DFT results

Compound, Symmetry, Theory, Remark, Result
ZrTaN, P4/nmm, r2SCAN+SOC, -, density of states within about 0.4 eV of the Fermi level 0.418 states/eV per atom
Pt3Se2S6, P1, LAK, -, density of states within about 0.4 eV of the Fermi level 0.419 states/eV per atom
CdMnSn, P4/nmm, r2SCAN+rVV10, not the ground state, density of states within about 0.4 eV of the Fermi level 0.517 states/eV per atom; highest zone-centre vibration of the computed cell 200.7 cm⁻¹; largest spin moment on one atom 4.042 μB
Mg6TlGaN, F-43m, PBEsol, -, density of states within about 0.4 eV of the Fermi level 0.393 states/eV per atom; highest zone-centre vibration of the computed cell 450.6 cm⁻¹; energy of mixing from Mg6Tl2N and Mg6Ga2N in the Fm-3m structure 5.539 meV/atom; shear modulus (Hill average) 28.14 GPa; Young's modulus (Hill average) 71.92 GPa; Poisson's ratio (Hill average) 0.278